## MoSiY (P4/nmm, No. 129)
RPBE results
lowest optical phonon at the zone centre (negative if imaginary): 123.5 cm⁻¹

## ordered Na0.5Li0.5Si (Imm2, No. 44)
MACE-MPA-0 (machine-learned potential) results
remark: doubtful: it relaxed to a cell whose proportions differ from the given one's by over 8%
lowest optical phonon at the zone centre (negative if imaginary): 81.10 cm⁻¹

## half-Heusler yttrium palladium bismuthide (F-43m, No. 216)
PET-OMat-S (machine-learned potential) results
lowest optical phonon at the zone centre (negative if imaginary): 120.5 cm⁻¹

## Al2Cu (I4/mmm)
PBEsol results
lowest optical phonon at the zone centre (negative if imaginary): 168.2 cm⁻¹

## C4Mo3Si (P-43m, No. 215)
PET-OMat-S (machine-learned potential) results
lowest optical phonon at the zone centre (negative if imaginary): 141.6 cm⁻¹

## perovskite CMgNi3
PBEsol results
lowest optical phonon at the zone centre (negative if imaginary): 137.5 cm⁻¹

## rock salt silver monobromide, biaxially strained by +1% in the (111) plane, cell otherwise fixed
PBEsol results
lowest optical phonon at the zone centre (negative if imaginary): 78.54 cm⁻¹

## Li3Ti (Pm-3m, No. 221)
MACE-MPA-0 (machine-learned potential) results
lowest optical phonon at the zone centre (negative if imaginary): 164.0 cm⁻¹